DFT results

| Compound | System | Functional | Remark | Mean Born effective charge of Ti along a [e] | Mean Born effective charge of Ti along b [e] | Mean Born effective charge of Ti along c [e] | Mean Born effective charge of O along a [e] | Mean Born effective charge of O along b [e] | Mean Born effective charge of O along c [e] |
|---|---|---|---|---|---|---|---|---|---|
| B1 MgO in which 1 Mg atoms are replaced by Ti and 2 more by Li, in 16 formula units | lowest arrangement found, stress-free, space group I4/mmm, pseudocubic axes a ≤ b ≤ c | PBEsol on r2SCAN+rVV10 geometries | not checked against measurements | 4.87 | 4.70 | 4.70 | -2.08 | -2.04 | -2.04 |